DFT results

| formula | symmetry | system | method | result | measured |
|---|---|---|---|---|---|
| trigonal In3Ga5Se6S2 | #156 | - | PET-OMAD-S+D3(BJ) (machine-learned potential) | mean atomic volume 23.9 Å3/atom | - |
| orthorhombic HfTaNbN3 | #44 | - | PBE | density of electronic states g(E) within roughly 0.2 eV on either side of the Fermi level 0.302 states/eV per atom | - |
| In4GaAlN6 | Cm | -1.2% uniaxial strain along [100] | PBEsol | conduction-band effective mass 0.08 m_e | - |
| monoclinic Cd6Se5Te | #8 | +0.8% (100) biaxial strain | PBEsol | conduction-band effective mass 0.06 m_e | - |
| zinc-blende cadmium sulfide | - | -1% (001) biaxial strain | PBE+D3(BJ) | calculated E_g (direct) 1.119 eV | unstrained CdS (sphalerite, F-43m): band gap = 2.42 eV (298 K) |
| Co | Fm-3m | - | PBE | calculated density 8.954 g cm⁻³; average nearest-neighbor distance 2.491 Å; unit-cell parameter a 3.523 Å; average distance from the Co site to its 12 nearest neighbors 2.491 Å | density = 8.7 g/cm³ (β, 293 K), a = 3.544 Å (αCo (fcc)) |
| tetragonal Sr2MnNbO6 | #139 | - | PBE+U | E_form -2.98 eV atom⁻¹ | - |
| trigonal NiAl2 | #164 | +1.5% (0001) biaxial strain | r²SCAN | density of electronic states g(E) within roughly 0.2 eV on either side of the Fermi level 0.399 states/eV per atom; E_strain 5.105 meV/atom; average in-plane stress (tensile positive) 3.966 GPa | - |